First-principles data

Calculations on bis(acetylacetonato)dicarbonylruthenium adsorbed on monoclinic ZrO$_2$($\bar{1}$11), hydroxylated (4.5 bridging OH per nm²) (A = 1.33 nm² per cell) with transition-state theory on ωB97M-V//r²SCAN+rVV10 (remark: not checked against measurements; crowded by its periodic images; includes a rearrangement of the surface; the adsorbed molecule has a nearly broken bond) yield a Arrhenius activation energy of molecular desorption (250 °C) of 2.17 eV, a log10 of the rate constant of molecular desorption in s⁻¹ (150 °C) of -4.4, a log10 of the rate constant of molecular desorption in s⁻¹ (250 °C) of 0.6, a log10 of the rate constant of molecular desorption in s⁻¹ (350 °C) of 3.9 and a log10 of the rate constant of molecular desorption in s⁻¹ (450 °C) of 6.3.
With r²SCAN+rVV10, we obtain for tris(tert-butoxy)(hydroxy)silane adsorbed on a full inhibitor layer of butanethiol (bound by BuSH → C4H9S* + ½ H2; 6.1 per nm²), less one molecule per cell, on W (110), bare (A = 1.48 nm² per cell) (remark: not checked against measurements; the reference layer relaxed to a lower form) a molecular adsorption energy (negative if bound) of -0.75 eV.
Calculations on the reaction [C6H6N]* + HfCp(OMe)3 → OMe* + [C6H6N]Hf(C5H5)(OMe)2 (HfCp(OMe)3 = (cyclopentadienyl)trimethoxohafnium) at a full inhibitor layer of aniline (bound by aniline + OH* → C6H6N* + H2O; 4.2 per nm²), less one molecule per cell, on amorphous HfO$_2$ with 6.7 OH/nm² (A = 1.19 nm² per cell) with HSE06-D3(BJ)//r²SCAN+rVV10 (remark: not checked against measurements; one patch of a glass that a learned potential made) yield a reaction energy (from the separated reactants to the separated products) of 0.32 eV.
Calculations on the reaction Ta(NtBu)(NMe2)3 → Ta(NtBu)(NMe2)2* + NMe2* (Ta(NtBu)(NMe2)3 = (tert-butylimido)tris(dimethylamido)tantalum) on Cu (111), bare (cell footprint 1.48 nm², gas pressure set to 10 Pa) with transition-state theory on r²SCAN+rVV10 (remark: this method missed its lab check on sticking probabilities) yield a log10 of the prefactor of the reaction from the adsorbed state in s⁻¹ (250 °C) of 13.4 and a log10 of the rate constant of the reaction from the adsorbed state in s⁻¹ (250 °C) of 7.4.